First-principles data

Within r²SCAN on r²SCAN+rVV10 geometries, a substrate-free Hf₀.₅Zr₀.₅O₂ film 6 cation layers thick, cut parallel to the (-111) plane of the monoclinic P21/c crystal (Hf and Zr in alternate planes, bare, doped with 1 Ta for Hf and 1 N for O per 44 Å² cell, dopants in the second cation layer) (remark: the same calculation in r2SCAN+rVV10 missed its lab check) is found to have a Ta segregation energy relative to the central layer of the film, negative for favorable segregation of -0.184 eV per Ta. a free-standing ZrO₂ slab (parent phase: polar orthorhombic Pca21, orientation: (001), cation layers: 6) (polarization along the c axis, 1×2 cell, 2 added OH⁻ ions on the positive face and 2 added H⁺ ions on the negative face, 1 Ta_Zr with 1 N_O in the 53 Å² cell, dopants in the outer cation layer of the negative polar surface) was studied in PBEsol on r²SCAN+rVV10 geometries (remark: the same calculation in r2SCAN+rVV10 missed its lab check), where its Ta segregation energy relative to the central layer of the film, negative for favorable segregation equals -0.915 eV per Ta.